reaction TiCpCl3* → TiCl3* + (Cp)* on Al-terminated γ-TiAl(110)
functional: r2SCAN+rVV10//rev-vdW-DF2
remark: this method puts whole depositions too far uphill; the energy of spin polarization is rev-vdW-DF2's; the slab's lower magnetic state isn't used
Δ_rE for separately adsorbed species: -0.34 eV

SiOCH model surface of methylated a-SiO2 (2.8 Si-CH3/nm², 1.4 OH/nm²), reaction O-H* + Ta(NtBu)(NMe2)3 → O-Ta(NtBu)(NMe2)2* + HNMe2 (Ta(NtBu)(NMe2)3 = (tert-butylimido)tris(dimethylamido)tantalum) at a full inhibitor layer of (dimethylamino)trimethylsilane (bound by SiMe3(NMe2) + H* → SiC3H9* + C2H7N; 0.7 per nm²), 1.45 nm² cell, gas at 10 Pa
functional: transition-state theory on ωB97M-V//r2SCAN+rVV10
remark: not checked against measurements; one patch of a glass that a learned potential made; the slab may have a lower form; with estimated vibrations
Arrhenius activation energy of the reaction from the adsorbed state at 250 °C: 0.65 eV
log10 of the first-order rate constant for reaction of the adsorbed species, in s⁻¹, at 250 °C: 6.3
decadic logarithm of the reverse reaction rate constant, k in s⁻¹, at 250 °C: 3.9
log10 of the reactive sticking probability at 250 °C: -4.2

CuAl2 (space group I4/mcm, #140), I diffusing interstitially, on the way I takes a site of Al and pushes that atom out
functional: PBEsol on rescaled r2SCAN geometries
remark: not checked against measurements; the small cell strains the interstitial, raising its energy; the small cell strains the saddle, raising its energy; the whole cell distorts at a saddle, so it may depend much on the cell's size
activation energy for migration along [001] neglecting zero-point energy: 0.73 eV
ZPE-corrected migration barrier in the [001] direction (ZPE from r2SCAN): 0.72 eV

*CCH2CH2CCCHCHC → *CCHCH2CCCHCHC + *H over Ru(0001)
functional: harmonic transition-state theory on optB88-vdW//rev-vdW-DF2
remark: the same calculation in rev-vdW-DF2 missed its lab check on barriers
log10 of the forward rate constant in s⁻¹ at 200 °C: 7.9
log10 of the forward rate constant in s⁻¹ at 300 °C: 8.8
log10 of the forward rate constant in s⁻¹ at 400 °C: 9.4
log10 of the reverse rate constant in s⁻¹ at 300 °C, per site at unit coverages: 7.2